First-principles data

1. Si(111), with one H on each top Si atom, then modified (added HCl: 3.5 per nm²), recoil ejection of H from the surface, kick along the outward normal to the H atom, which has 1 H-Si bond to the surface and lies 0.20 Å below the highest atom, 1.15 nm² cell at 0 K, one trajectory after a recoil of 4.468 eV: r2SCAN molecular dynamics greatest force pulling the H back 2.77 eV/Å, rise of the H at the greatest force 1.06 Å, angle of its flight from the normal (as the H comes clear) 49 degrees, kinetic energy of its lateral motion (as the H comes clear) 0.31 eV, kinetic energy of the slab (as the H comes clear) 0.05 eV, largest displacement in the slab (as the H comes clear) 0.09 Å
2. bare Si0.5Ge0.5(100) slab with surface dimers buckled in a p(2 × 2) pattern, C atom (bonded to 3 H and Si; one of 3 alike) of intact adsorbed SiMe3(NMe2), surface coverage 0.82 nm⁻²: r2SCAN ΔSCF on r2SCAN+rVV10 geometries (remark: not checked against measurements; one random arrangement of the alloy) core-level C 1s binding-energy shift (relative to C bonded to 3 H and Si in gaseous SiMe3(NMe2)) -0.04 eV, initial-state part of the C 1s shift (relative to C bonded to 3 H and Si in gaseous SiMe3(NMe2)) 1.61 eV, final-state (screening) part of the C 1s shift (relative to C bonded to 3 H and Si in gaseous SiMe3(NMe2)) -1.65 eV
3. GaAs(110) (clean surface), C atom (bonded to 3 F and C; C-F 1.33 to 1.36 Å, C-C 1.53 Å) of intact adsorbed hexafluoroacetylacetone (enol), surface coverage 0.74 nm⁻²: HSE06 ΔSCF on r2SCAN+rVV10 geometries (remark: its lab check passed, but had no case like this; less sure, as electrons probably drifted into a level that the hole pulls down) core-level C 1s binding energy (from the vacuum level of the adsorbate-free surface, calibrated to one measured line) 297.01 eV
4. rutile TiO2 in No. 136, Ru-for-Ti substitution, charge +3, spin 1/2, about Cs symmetry, nucleus: Ru with 6 O at 1.74 to 2.13 Å, part of the defect and with the most spin: DD-PBE0 on HSE06 geometries (remark: not checked against measurements) quadrupole coupling eQVzz/h of ¹⁰¹Ru 267 MHz
5. chd adsorbed on Mo(110) precovered with 10.7 F per nm², 1.12 nm² cell, chd: 1,3-cyclohexadiene: rev-vdW-DF2 (remark: the layer rearranges into a higher form than its reference, and a lower one may exist; the layer has a lower arrangement that the search missed) shortest bond from adsorbate C to surface Mo 2.30 Å, shortest bond from adsorbate H to surface Mo 1.94 Å, longest C-C bond length within the adsorbate 1.53 Å, C-H bond length within the adsorbate 1.18 Å
6. (101) surface of α-cristobalite SiO2 with a single-silanol density of 4.9 nm⁻², C atom (in a molecule with no bond to the surface; bonded to 3 H and N; one of 6 alike) of intact adsorbed ZrCp(NMe2)3, surface coverage 0.61 nm⁻²: PBEsol ΔSCF on r2SCAN+rVV10 geometries (remark: not checked against measurements; at best metastable, as a reacted form is lower) core-level C 1s binding-energy shift (relative to C bonded to 3 H and N in gaseous ZrCp(NMe2)3) 0.02 eV
7. H-terminated GaP(001)-(2×2), reaction Si2H6(g) + H* → SiH3* + SiH4(g) (exchange with a surface group; the molecule's Si atom bonds to the surface group's H atom, and the rest of the molecule stays on the surface) at a surface P atom, one H per dimer, 1.18 nm² cell: transition-state theory on RPBE//r2SCAN+rVV10 (remark: not checked against measurements) log10 of the rate of crossing the barrier in s⁻¹ (from the gas at 1 Torr, per free site, 400 °C) -11.8, log10 of the rate of crossing the barrier in s⁻¹ (from the gas at 1 Torr, per free site, 550 °C) -9.1, log10 of the rate of crossing the barrier in s⁻¹ (from the gas at 1 Torr, per free site, 700 °C) -7.1
8. Cd-substituted γ-InSe (R3m, 6.25% Cd on the In site, 1.1×10²¹ cm⁻³), bulk van der Waals crystal, ordered neutral dopants on the site next to 3 Se and 1 In in the layer's lower half along z, lattice fixed at undoped-host r2SCAN+rVV10 values, 3m site, without spin-orbit coupling: HSE06 on r2SCAN+rVV10 geometries (remark: not checked against measurements; another form is close in energy, and other methods may prefer it) Fermi level below the valence band edge (undoped host with as many holes in rigid bands) 0.481 eV, density of states at the Fermi level (undoped host with as many holes in rigid bands) 3.9e+21 per eV per cm³
9. ordered In0.25Al0.75P in No. 215, Mg-for-In substitution, ordered alloy, under the most favorable growth conditions for the defect, Δμ_Mg = -1.25 eV and Δμ_In = -0.57 eV relative to the elemental phases: r2SCAN with HSE06 band edges + a hydrogenic model with r2SCAN's band mass (remark: not checked against measurements) formation energy with Fermi level at valence band top (charge 0) 1.61 eV
10. zinc blende AlN with In on 12.5% of the cation sites and La on 12.5% of the cation sites, stress-free, one quasi-random Al36In6La6N48 cell: PBEsol (remark: not checked against measurements) lattice constant a 4.589 Å
11. the gas-phase ligand exchange WCl6 + GeH4 → WHCl5 + GeH3Cl: r2SCAN-D4//ωB97X-D3(BJ) (remark: not checked against measurements; part of the path wasn't followed, so the barrier may be higher) activation enthalpy at 298 K (from separated reactants, singlet path) 113.6 kJ/mol
12. H in place of one Si atom 1.9 Å below the Co/Si-terminated CoSi2(110) surface: RPBE on rescaled rev-vdW-DF2 geometries (remark: the same calculation in rev-vdW-DF2 missed its lab check on pure metals) substitution energy (H taken from gaseous ½ H2, Si returned to solid Si) 1.73 eV, segregation energy (from the like site 3.8 Å deep, negative if this site is favored) -0.27 eV
13. amorphous HfO2 with 6.7 F atoms/nm², F atom (bonded to 2 Hf of the surface) of reacted ClF3 (split into ClF2 (on Hf) and F (on Hf)), surface coverage 0.84 nm⁻²: r2SCAN ΔSCF on r2SCAN+rVV10 geometries (remark: its lab check passed, but had no case like this; one small patch, and a learned potential made the glass; the surface is metastable, as it has a lower form; other products may be lower) core-level F 1s binding energy (from the vacuum level of the adsorbate-free surface, calibrated to one measured line) 689.99 eV
14. SiH3CH3 adsorbed on Si-terminated TaSi2(10-12) precovered with 15.7 F per nm², 1.53 nm² cell: rev-vdW-DF2 (remark: the surface itself rearranges; the layer rearranges into a lower form than its reference; the layer has a lower arrangement that the search missed; the search may have missed a lower arrangement of the layer; may include a further rebuilding of the surface) shortest bond from adsorbate H to surface Ta 2.04 Å, longest C-H bond length within the adsorbate 1.10 Å, C-Si bond length within the adsorbate 1.86 Å, longest Si-H bond length within the adsorbate 1.61 Å
15. cubic Y2O3, Ca-for-Y substitution, charge 0, spin 1/2, on the Y site with 6 O at a mean 2.28 Å, about C1 symmetry, nucleus: Ca with 6 O at 2.29 to 2.52 Å, part of the defect, 2.52 Å from the atom with the most spin: DD-PBE0 on HSE06 geometries (remark: a lower, rearranged state exists; the isotropic part lacks core polarization) isotropic ⁴³Ca hyperfine coupling a 0.89 MHz, axial ⁴³Ca hyperfine coupling b (A∥ = a + 2b) -0.68 MHz
16. SiH3 adsorbed on Si-terminated C54-TiSi2(111) precovered with 1.7 C6H6 per nm², 1.82 nm² cell: optB88-vdW//rev-vdW-DF2 (remark: the same calculation in rev-vdW-DF2 missed its lab check on clean surfaces; the clean surface's cell may differ in width) change in adsorption energy from the clean surface (positive if weaker) -0.08 eV
17. otherwise clean Ge(001)-(2×1) surface, reaction PHC(CH3)3* → PC(CH3)3* + H* (decomposition of an adsorbed fragment; the group's H moves to a surface Ge atom that is bonded to its site, and its P atom bonds to a surface Ge atom that is bonded to its site) at neighbouring atoms of two dimers in one row (Ge-PHC(CH3)3 and Ge-H), 2.56 nm² surface cell: r2SCAN+rVV10 length of the new H-Ge bond in the product 1.55 Å, length of the new P-Ge bond in the product 2.35 Å
18. isolated Ni adatom at the B-type step (triangular microfacet) on Ir(111): transition-state theory on r2SCAN+rVV10 (remark: this method missed its lab check on barriers; the search for paths was incomplete; a saddle lies slightly off the traced path) rate per path of hopping along the step's foot (25 °C) 140 s⁻¹, rate per path of hopping along the step's foot (100 °C) 15000 s⁻¹, rate per path of hopping along the step's foot (250 °C) 2.9e+06 s⁻¹, rate per path of hopping along the step's foot (400 °C) 5.5e+07 s⁻¹
19. a single Nb adatom at an A step (with a square microfacet) of Pd(111): PBEsol (remark: the adatom is metastable, as it's lower once it enters or rearranges the surface) distance to the nearest Pd atom (at the step's foot) 2.40 Å, Bader charge (at the step's foot) 1.29 e, magnitude of its Hirshfeld spin moment (at the step's foot) 0.00 μB
20. Ta2C in No. 164, Ga-for-C substitution: r²SCAN Bader charge of Ga -1.11 e, magnetic moment of Ga 0 μB, relaxation volume 12.6 Å³, shortest Ga-Ta distance 2.38 Å
21. L21 AlHfNi2: r2SCAN + Boltzmann transport (remark: this method missed its lab check) phonon-limited resistivity at 295 K 38.5 μΩ cm, phonon-limited resistivity at 373 K 48.8 μΩ cm
22. F-for-S substitution in suspended single-layer GeS with puckered (phosphorene-like) structure: dielectric-dependent range-separated hybrid r2SCAN (remark: the same atoms are lower as another defect; such values missed their lab check) transition level above valence band (0/-1) 2.08 eV, transition level below conduction band (0/-1) 1.38 eV, transition level relative to the vacuum level (0/-1) -4.06 eV
23. amorphous GaZnO_x (Ga/Zn = 5/1), Zn atom (neighbours O at 1.94, 1.99, 2.01, 2.04 and 2.41 Å; nearest metal Ga at 2.77 Å; 3.93 Å from the defect) at interstitial H (charge +1; as a hydroxyl; nearest metals Ga at 2.5 Å, Ga at 2.6 Å, Ga at 2.6 Å, Ga at 2.7 Å and Ga at 3.3 Å): r²SCAN (remark: such values missed their lab check; a learned potential made the glass; includes a lasting rearrangement of the glass) quadrupole coupling C_Q of ⁶⁷Zn -14.3 MHz, field-gradient asymmetry η 0.87
24. amorphous In-Ga-Zn oxide (In:Ga:Zn = 1:4:1), Ga atom (with a share of the trapped electrons; neighbours O at 1.79, 1.99 and 2.15 Å; nearest metal In at 2.63 Å; 1.9 Å from the defect) at an O vacancy holding one H (charge -1; as H on metal; the missing O was bonded to 1 In and 2 Ga; nearest metals In at 1.7 Å, Ga at 1.9 Å, Ga at 1.9 Å, Ga at 3.2 Å and Ga at 3.6 Å): HSE06 ΔSCF on r2SCAN geometries (remark: not checked against measurements; a learned potential made the glass; metals trap two of the electrons, and in HSE06 such forms are almost never as stable as charge +1; without the cell's charged background, about 0.2 eV higher per unit of positive charge) core-level Ga 2p binding-energy shift (relative to its element's mean in the defect-free film) -0.58 eV
25. Ti_3 cluster adsorbed on Ag(111), minimum-energy configuration found, non-reacted with the surface: RPBE (remark: the same calculation in r2SCAN+rVV10 missed its lab check) binding energy per atom against isolated adatoms (positive if bound) 1.01 eV, energy to detach one atom as an isolated adatom 1.80 eV, energy per atom relative to the bulk metal 1.65 eV, binding energy per atom against free atoms (positive if bound) 3.16 eV
26. wurtzite AlN in P63mc, Mg on Al's site next to Zn on Al's site, charge -1, spin 1/2, about Cs symmetry, nucleus: Al with 4 N at 1.86 to 1.90 Å, 1.86 Å from the atom with the most spin, mean of 2 alike: HSE06 (remark: the isotropic part lacks core polarization) principal ²⁷Al hyperfine value (smallest in size) -23.1 MHz, principal ²⁷Al hyperfine value (middle in size) -25.1 MHz, principal ²⁷Al hyperfine value (largest in size) -25.3 MHz
27. gaseous CF2Br2, name: dibromodifluoromethane: binary-encounter-Bethe (BEB) theory on G0W0 levels//ωB97X-D3(BJ) (remark: not checked against measurements) total electron-impact ionization cross section at 12 eV 0.185 Å², total electron-impact ionization cross section at 15 eV 1.59 Å², total electron-impact ionization cross section at 20 eV 3.98 Å², total electron-impact ionization cross section at 30 eV 7.58 Å², total electron-impact ionization cross section at 50 eV 10.7 Å², total electron-impact ionization cross section at 70 eV 11.5 Å²
28. fluorinated hexagonal La2O3(0001) with F in a reconstructed form, after substituting 2 F for each of 5.0 O per nm², reaction O(surface) + F2(g) → 2 F(surface) + 1/2 O2(g), 1.20 nm² surface cell: RPBE//r2SCAN+rVV10 (remark: not checked against measurements) mean reaction energy (from zero up to this coverage) -4.86 eV
29. hydroxylated α-Al2O3(0001) surface bearing 15.3 bridging OH per nm², reaction O-H* + Ti(OMe)4 → O-Ti(OMe)3* + MeOH (first ligand exchange), 1.37 nm² supercell: HSE06-D3(BJ)//r2SCAN+rVV10 (remark: not checked against measurements) adsorption energy before reaction (negative if bound) -1.44 eV, reaction energy (from the separated reactants to the separated products) -0.92 eV, reaction energy (from the separated reactants to the separated products, at the best site found) -1.29 eV, reaction energy (from the separated reactants to the adsorbed products, before desorption) -1.69 eV, desorption energy of the gaseous product 0.76 eV
30. amorphous InGaO_x (In/Ga = 1/1), Ga atom (bonded to 4 O; to 5 O without the defect; 2.03 Å from the defect) at an O vacancy (charge +2; the missing O was bonded to 2 In and 2 Ga; nearest metals Ga at 2.0 Å, Ga at 2.1 Å, In at 2.4 Å, In at 2.5 Å and Ga at 3.2 Å): HSE06 on r2SCAN geometries (remark: such values missed their lab check; a learned potential made the glass) quadrupole coupling C_Q of ⁷¹Ga -20.4 MHz
31. aqueous conversion of [Ce(C2H4NO2)3(H2O)3] (tricapped trigonal prismatic, doublet, ligand bound by 3 amine N and 3 carboxyl O) to [Ce(C2H4NO2)3(H2O)2] (dodecahedral, doublet, ligand bound by 3 amine N and 3 carboxyl O), balanced by liquid water; ligand, in any protonation state: glycinate: r2SCAN-D4/SMD//B3LYP-D4 with no outer waters (remark: not checked against measurements; Ce's f orbital was held fixed, which can move it by several kJ/mol) standard Gibbs energy change at 25 °C -0.9 kJ/mol
32. gaseous GeH2(OH)2, name: dihydroxygermane: binary-encounter-Bethe (BEB) theory on G0W0 levels//ωB97X-D3(BJ) (remark: not checked against measurements) total electron-impact ionization cross section at 12 eV 0.0207 Å², total electron-impact ionization cross section at 15 eV 0.712 Å², total electron-impact ionization cross section at 20 eV 2.36 Å², total electron-impact ionization cross section at 30 eV 4.90 Å², total electron-impact ionization cross section at 50 eV 7.15 Å², total electron-impact ionization cross section at 70 eV 7.78 Å²